Q: What does HISS give for BaSrTi$_2$N$_4$ (I$\bar{4}$)?
A: The calculated VBM–CBM gap is 3.48 eV.